Computed values

- LaPa3N4 [No. 65]: r²SCAN formation energy per atom -1.72 eV atom⁻¹
- AgPd7O12 [P2/m]: r²SCAN formation energy per atom -0.50 eV atom⁻¹